Simulation summary

[EAM (force field)] Fe5Co2 [Fmmm], +0.8% biaxial strain in the (001) plane: average volume per atom = 11.6 Å3/atom
[r²SCAN] scheelite-type ThGeO4, (001) plane strained biaxially by -0.75%: lattice constant a = 5.113 Å, lattice parameter c = 11.64 Å, crystal density = 8.048 g/cc, mean NN distance = 1.867 Å, shortest Ge–X distance (X in the first shell) = 1.765 Å, maximum distance from Ge to its first-shell neighbors = 1.765 Å; vs lab value: unstrained ThGeO4 (scheelite (α), I41/a): density 8.05 g/cm³ (X-ray density); unstrained ThGeO4 (scheelite, I41/a): a = 5.141, c = 11.54 Å
[PET-OMAD-S (machine-learned potential)] Nb2TaB2 [P4/mbm], (001) plane strained biaxially by +3%: average volume per atom = 13.0 Å3/atom
[mBJ] Sn2Cd2S3Se [Cm]: computed energy band gap = 0.80 eV
[PBE+D3(BJ)] ZnHgI4 [P-4m2], +2.4% biaxial strain in the (001) plane (remark: without LO-TO splitting): highest Γ-point phonon frequency = 187 cm-1
[DFT-LDA] Na2HCl [R-3m]: formation energy per atom = -1.20 eV per atom
[GGA-PBE] TiCoSi4 [Amm2]: density of states N(E) averaged over approximately EF ± 0.2 eV = 0.545 states/eV per atom
[GGA-PBEsol] Fe2CoO4 [Fd-3m], ε_biax = +1.5% in the (001) plane, all other strains zero: magnetization M = 0.71 μB/atom; vs lab value: unstrained Fe2CoO4 (inverse spinel, Fd-3m): saturation moment per atom 0.529 μB (extrapolated to 0 K)
[GGA-PBE] SnHfO4 [R-3m]: me* = 0.35 m₀
[PBE+U] CoMnNa2O3 [P212121]: highest spin moment of any atom = 4.490 Bohr magnetons
[GGA-PBEsol] Sr2HfSnO6 [I4/m]: me* = 0.37 m₀
[PET-OMat-S (machine-learned potential)] TiWPtCu [P4mm]: average volume per atom = 14.9 Å3/atom
[SevenNet-l3i5 (machine-learned potential)] SrCaRu2O6 [I-42m]: average volume per atom = 12.2 Å3/atom
[GGA-PBEsol] SiGe [Cm], +2.4% uniaxial strain along [010] (remark: doubtful: the gap is so narrow that the bands may be inverted): orientationally averaged effective hole mass (harmonic average) = 0.133 m₀
[HSE06@PBE] Al2BiLaO6 [P-3m1]: computed energy band gap = 3.27 eV
[r²SCAN] defect chalcopyrite Ga2ZnS4, (001) plane strained biaxially by -2%: lattice constant a = 5.201 Å, lattice parameter c = 10.59 Å, crystal density = 3.863 g/cc, mean NN distance = 2.286 Å, shortest Ga–X distance (X in the first shell) = 2.279 Å, maximum distance from Ga to its first-shell neighbors = 2.282 Å; vs lab value: unstrained Ga2ZnS4 (defect chalcopyrite, I-4): a = 5.274, c = 10.44 Å (298 K, structure uncertain), density 3.8 g/cm³ (structure uncertain)